amorphous InGaZnO<sub>4</sub> cooled from the melt at 3 K/ps, In atom (neighbours O at 2.02, 2.07, 2.12, 2.22 and 2.25 Å; nearest metal Ga at 3.07 Å; 2.33 Å from the defect) at an O vacancy (charge +2; the missing O was bonded to 3 In and 1 Zn; nearest metals In at 2.2 Å, In at 2.3 Å, In at 2.6 Å, Zn at 2.7 Å and Ga at 3.1 Å); r²SCAN (remark: not checked against measurements; a learned potential made the glass; without the cell's charged background, about 0.2 eV higher per unit of positive charge; with the core hole its sign may differ); initial-state In 1s binding-energy shift (relative to its element's mean in the defect-free film) 0.30 eV; initial-state In 1s binding-energy shift (relative to the same atom without the defect) 0.80 eV